{"formula": "hydroxylated monoclinic HfO2(-111), with 2.3 terminal OH and 2.3 bridging OH per nm²", "case": "MoO2Cl2 adsorbed on a full inhibitor layer of (dimethylamino)trimethylsilane (bound by SiMe3(NMe2) + H* → SiC3H9* + C2H7N; 3.1 per nm²), less one molecule per cell,, 1.31 nm² cell, gas at 10 Pa", "xc": "transition-state theory on rev-vdW-DF2//r²SCAN+rVV10", "remark": "not checked against measurements; the reference layer relaxed to a lower form; with estimated vibrations", "log10 of the equilibrium fractional coverage by the intact molecule at 400 °C, ignoring reactions": -2.4}
{"formula": "clean TiN(100) surface", "case": "reaction [C6H5O3P]H* + Ru(EtCp)2 → [C6H5O3P]Ru(EtCp)* + EtCpH (Ru(EtCp)2 = bis(ethylcyclopentadienyl)ruthenium) at a full inhibitor layer of phenylphosphonic acid (bound by PhPO3H2 → PC6H6O3* + ½ H2; 4.5 per nm²), surface cell area 1.78 nm²", "xc": "r²SCAN+rVV10", "remark": "not checked against measurements; from a constrained structure, not a true saddle", "saddle-point energy relative to the isolated reactants [eV]": 6.44}
{"formula": "α-cristobalite SiO2(101) with 4.9 single silanols per nm²", "case": "reaction O-H* + Ru(PhEt)(Et-chd) → O-Ru(Et-chd)(PhEt·H)* (Ru(PhEt)(Et-chd) = (1-ethyl-1,4-cyclohexadiene)(ethylbenzene)ruthenium), 1.63 nm² cell", "xc": "ωB97M-V//r²SCAN+rVV10", "remark": "r2SCAN+rVV10 missed its lab check on barriers; a lower path may exist", "energy barrier with respect to the adsorbed state [eV]": 2.21, "saddle-point energy relative to the isolated reactants [eV]": 1.13}
{"formula": "pristine W(110)", "case": "HfCl4 adsorbed on a full inhibitor layer of (dimethylamino)dimethyl(3,3,3-trifluoropropyl)silane (bound by SiMe2(C2H4CF3)(NMe2) → SiC6H13NF3* + CH3*; 1.3 per nm²), surface cell area 1.48 nm²", "xc": "transition-state theory on optB88-vdW//r²SCAN+rVV10", "remark": "not checked against measurements; the inhibitors move aside, over an unknown barrier; with estimated vibrations", "activation energy of non-dissociative desorption at 250 °C (Arrhenius) [eV]": 1.56, "log10 of the rate constant for non-dissociative desorption in s⁻¹ at 150 °C": -0.3, "log10 of the rate constant for non-dissociative desorption in s⁻¹ at 250 °C": 3.3, "log10 of the rate constant for non-dissociative desorption in s⁻¹ at 350 °C": 5.7}
{"formula": "pristine Ru(0001)", "case": "reaction Ru(EtCp)2 → C14H17Ru* + H* (by C-H scission; Ru(EtCp)2 = bis(ethylcyclopentadienyl)ruthenium) at a full inhibitor layer of CF3C2H4SH (bound by CF3C2H4SH → C3H4SF3* + ½ H2; 5.7 per nm²), less one molecule per cell,, 1.57 nm² surface unit cell, gas-phase pressure of 10 Pa", "xc": "transition-state theory on r²SCAN+rVV10", "remark": "not checked against measurements; assumes that the H is carried off; the reference layer relaxed to a lower form; with estimated vibrations", "lg(r_net / s⁻¹) per site, competing pathways excluded, T = 150 °C": -9.2, "lg(r_net / s⁻¹) per site, competing pathways excluded, T = 250 °C": -7.8, "lg(r_net / s⁻¹) per site, competing pathways excluded, T = 350 °C": -6.8}
{"formula": "bare Cu(100)", "case": "reaction [C6H5N]H* + Hf(NMe2)4 → [C6H5N]Hf(NMe2)3* + HNMe2 (Hf(NMe2)4 = tetrakis(dimethylamido)hafnium) at a full inhibitor layer of aniline (bound by aniline → C6H6N* + ½ H2; 3.9 per nm²), less one molecule per cell,, 1.01 nm² cell", "xc": "r²SCAN+rVV10", "remark": "not checked against measurements", "saddle-point energy relative to the isolated reactants [eV]": 0.24, "energy barrier with respect to the adsorbed state [eV]": 1.32, "ΔE_rxn (separated reactants → adsorbed products) [eV]": -0.61, "ΔEr for non-interacting reactants going to non-interacting products [eV]": 0.19}